Simulation summary

| Crystal | Space group | Theory | ΔE_f [eV/atom] |
|---|---|---|---|
| tetragonal ThSbTe | P4/nmm, #129 | r2SCAN+rVV10 | -1.23 |
| tetragonal Ta₂Pd | P4/nmm, #129 | r²SCAN | -0.27 |